Computed values

Within ωB97M-V/SMD//B3LYP-D4, the third transition state in the aqueous cleavage of the Ge-O bond of Ge(OH)3-OH by water (3 further explicit waters, in pure water, associative path; at this point: 2 H transfers) is found to have a Wiberg bond index of the Ge–O bond to the leaving group of 0.54, an IAO atomic charge at the Ge centre of 1.71 e and an IAO charge on the leaving O of -0.84 e.
Within PBE0-D3(BJ)/SMD//B3LYP-D4, hydrolytic cleavage of the germanium–oxygen bond of the GeO$_2$ model compound Ge(OH)$_3$-OGe(OH)$_3$ by H2O in an aqueous medium (pure water, 6 explicit water molecules added, via the associative pathway) (remark: this method missed its lab check; in ωB97M-V/SMD it lies below a neighboring minimum, so is no barrier from that side) is found to have a G(TS2) − G(separated reactants) for H transfer at 25 °C of 22.4 kJ mol⁻¹ and a free energy of the H-transfer transition state TS3 relative to the isolated reactants at 25 °C of 23.3 kJ mol⁻¹.
A C atom (bonded to 3 H and Al; one of 2 alike) of intact adsorbed AlMe2(OiPr) on Si(100)(2×1) with 0.5 ML NH$_2$ and 0.5 ML H paired on each dimer, with NH$_2$ confined to one side of the row (areal coverage of 0.85 per square nanometer) was studied in r²SCAN on r²SCAN+rVV10 geometries, where its C Bader charge (ground state) equals -0.68 e, its C Bader charge (core-hole state, incl. hole charge) equals -1.35 e and its extra electrons in the adsorbate's Bader volumes with the core hole relative to the ground state (overestimate of charge transfer) equals 0.07.
A C atom (in CH3; bonded to 3 H, and to Ge of the surface) of reacted Pt(MeCp)Me3 (split into C8H13Pt (on Ge) and CH3 (on Ge)) on bare Ge(100), with buckled dimers (p(2×2)) (coverage 0.78 per nm²) was studied in r²SCAN+rVV10 (remark: other products may be lower), where its bond distance R(C–H) equals 1.09 angstrom, its C–Ge(surf) bond length equals 1.98 angstrom and its height above the topmost non-hydrogen atom of the adsorbate-free surface equals 1.4 angstrom.
A Ga atom (bonded to 4 O; 3.91 Å from the defect) at interstitial H (charge -1; as a hydroxyl; nearest metals Ga at 2.4 Å, Ga at 2.4 Å, In at 3.0 Å, In at 3.0 Å and Zn at 3.3 Å) in amorphous In-Ga-Zn oxide (In:Ga:Zn = 3:1:1) was studied in LAK on r²SCAN geometries (remark: such values missed their lab check; a learned potential made the glass; metals trap two of the electrons, and in HSE06 such forms are almost never as stable as charge +1; includes a lasting rearrangement of the glass; the sign means little, as η is near 1), where its C_Q(⁷¹Ga) equals 12.3 MHz.
Within r²SCAN, InSb (F-43m) with Sn on 3.12% of the Sb sites (4.5×10²⁰ cm⁻³) (periodic array of neutral dopants, at the undoped r2SCAN+rVV10 lattice, no spin-orbit coupling) (remark: the same calculation in HSE06 missed its lab check) is found to have a calculated bandgap shift of the undoped host with the same number of holes and a uniform compensating background of 0.004 eV, an increase in the absorption threshold energy on adding the same number of holes to the undoped host in jellium of 0.407 eV, an optical effective mass for the same hole doping modelled by a uniform neutralising background instead of dopants of 0.377 mₑ and an unscreened plasma energy of the undoped host at the same hole concentration with a jellium background of 1.28 eV.
the gas-phase dissociative ionization e⁻ + SeCl(NHtBu) → Se(NHtBu) + Cl⁺ + 2 e⁻ was studied in B2GP-PLYP-D3(BJ)//ωB97X-D3(BJ) (remark: not checked against measurements), where its thermochemical threshold E$_{th}$(0 K) equals 15.36 eV.
The hydrogen–strontium complex (H$_\text{i}$–Sr$_\text{La}$) in A-type lanthana (charge -1, spin 1/2, about Cs symmetry, nucleus: Sr with 7 O at 2.44 to 2.87 Å and 1 H at 2.71 Å, part of the defect, 2.71 Å from the atom with the most spin) was studied in HSE (remark: this charge is never the stable one; the isotropic part lacks core polarization), where its strontium-87 hyperfine tensor eigenvalue closest to zero equals 3.22 MHz, its principal HFCC A(⁸⁷Sr), intermediate in magnitude equals 3.50 MHz and its strontium-87 hyperfine tensor eigenvalue with the largest absolute value equals 3.54 MHz.
Ti–O scission by 2 HF(aq) in the Ti(OH)$_3$-OTi(OH)$_3$ cluster representing TiO$_2$ (via initial addition of the incoming ligand to the metal, 1 M etchant as a preformed complex, 3 added explicit waters) was studied in LC-ωPBE-D3(BJ)/SMD//B3LYP-D4 (remark: this method missed its lab check; the metal has fewer neighbors than in many solids, so may react far more easily than its film; the metal may hold too few waters; ωB97M-V's barriers on metals are below measured ones; forms with a further bridge, which can be much lower, were left out), where its ΔG‡(25 °C, largest rise from reactants or any earlier minimum) equals 37.5 kJ mol⁻¹ and its lg(k/s⁻¹) per bond from Eyring theory at 25 °C and c(preassociated etchant) = 1 mol/L equals 6.2.
one NH3 molecule on free-standing monolayer h-BN with a 13-atom hole (the three rings about one B) whose 9 rim atoms each carry one H (at the transition state for passing through) was studied in r²SCAN+rVV10, where its distance d$_{CM}$ along the surface normal from the sheet's mid-plane to the centre of mass equals 0.02 angstrom, its COM-to-defect-center distance projected onto the sheet plane equals 0.43 angstrom, its acute angle between the line from the molecule's N to the mean of its H and the sheet's normal equals 89 degrees, its net charge of the molecule from Bader analysis equals 0.02 e, its shortest interatomic distance between the molecule's nitrogen and the sheet's hydrogen equals 2.41 angstrom and its shortest intermolecular H···H separation between guest and sheet equals 2.26 angstrom.
Within r²SCAN-D4//ωB97X-D3(BJ), the gas-phase reaction of copper N,N'-dimethylacetamidinate, Cu(Me-amd), with atomic oxygen to form Cu(CH$_3$NC(CH$_2$)NCH$_3$) and OH (Me-amd: N,N'-dimethylacetamidinate) (remark: the same calculation in ωB97M-V missed its lab check on activation energies; the saddle lies below the separated products) is found to have an enthalpy of activation at 298 K (triplet pathway, from separated reactants) of -217.7 kJ mol⁻¹.
polar orthorhombic (Pca21) HfO2 with Lu on 6.25% of the cation sites and compensating vacancies on 1.56% of the O sites ((111) film at -2% biaxial strain, one quasi-random Hf30Lu2O63 cell, uniform polarization reversal through the tetragonal structure) was studied in HSE06 on r²SCAN+rVV10 geometries (remark: not checked against measurements), where its activation barrier for ferroelectric switching equals 42.3 meV per formula unit.